Computed values

PBEsol on HSE06 geometries gives an O vacancy with added F (charge +1; 6.3 Å into the amorphous InGaZnO4 from the interface; nearest its centre are F at 0.0 Å, Ga at 2.0 Å and Zn at 2.2 Å) in a stack of a-Al2O3 on a-InGaZnO4 (remark: atoms' shifts narrowly missed their lab check; one small model of the interface) an initial-state Ga 2p binding-energy shift caused by the defect (one atom 3.2 Å from the defect's centre) of 0.25 eV, an initial-state O 1s binding-energy shift caused by the defect (one atom 3.2 Å from the defect's centre) of 0.35 eV and an initial-state In 3d binding-energy shift caused by the defect (one atom 3.5 Å from the defect's centre) of 0.25 eV.